With DFT (PBEsol), we obtain for Co5B2 (space group Cmmm) a bulk elastic modulus of 259 GPa.
With DFT (r2SCAN), we obtain for Ir2Ti (space group Cmcm) a calculated band gap E_g of 0.0 eV.
With PET-MAD-S 1.6 (machine-learned potential), we obtain for SrCaSb (space group I4/mmm) (remark: without LO-TO splitting) a top zone-centre optical mode of 206 1/cm.
With DFT (r2SCAN), we obtain for TaP2 (space group P6/mmm) a heat of formation of 0.3 eV atom⁻¹.
Calculations on ordered Ga0.5Sc0.5BN2 (space group I-4m2) with optB88-vdW (remark: doubtful: the gap is so narrow that the bands may be inverted) yield an electron effective mass m* of 0.17 m0.
Calculations on Sr2PdLi (space group P4/mmm) with vdW-DF2 yield a heat of formation of -0.5 eV atom⁻¹.
Calculations on C6H10Cl4N4Pt (space group P-1) (P = 1.5 GPa) with HSE06+D3 yield a calculated band gap E_g of 3.9 eV.
With DFT (PBEsol), we obtain for PbP2O6 (space group P-31m) (P = 7.5 GPa) a lowest Γ-point phonon frequency excluding acoustic modes (imaginary reported as negative) of 108.0 1/cm, a mean clamped-ion dielectric constant of 4.064, a static refractive index n(0) averaged over directions of 2.016 and a n_e − n_o of 0.091. In the lab, PbP2O6 (amorphous) at ambient pressure shows a refractive index of 1.772 (at 546.1 nm).